Computed values

formula, space group, system, method, remark, result
TiCoGe, #189, at 2.5 GPa, r²SCAN, -, volume 13.4 Å³ per atom
KScIn2Br6, #146, at 1.5 GPa, evGW@r2SCAN, -, calculated smallest direct gap 5.479 eV
Sc4As3N, #221, -, PET-OMat-S (machine-learned potential), -, longitudinal speed of sound in a polycrystal 6.013 km/s; transverse speed of sound in a polycrystal 3.564 km/s; elastic Debye temperature 443.4 K
CuAuInAlTe4, I-4, +1.6% biaxial strain in the (110) plane, HISS, -, calculated band gap 1.03 eV
indium vanadate-III, -, +1% biaxial strain in the (001) plane, DD-r2SCANH, -, calculated band gap 6.00 eV
ZrV2Te4, #12, -, AM05, doubtful: it includes the strain energy of another functional's geometry, energy of formation -0.45 eV per atom
Sn3GeS4Se4, #10, -, rev-vdW-DF2, -, hole mass (harmonic mean over directions) 1.075 m_e
MgNi4Sb2, R-3m, -, MS1, doubtful: it includes the strain energy of another functional's geometry, energy of formation -0.11 eV per atom